Computed values

When Na_{Ga} in wurtzite gallium nitride is calculated with r²SCAN, the distance from the Na atom to its nearest neighbour, N (charge -1) is 2.17 Å, the displacement of the Na atom from the lattice site (charge -1) is 0.05 Å, the distance from the Na atom to its nearest neighbour, N (charge -2) is 2.16 Å and the displacement of the Na atom from the lattice site (charge -2) is 0.01 Å.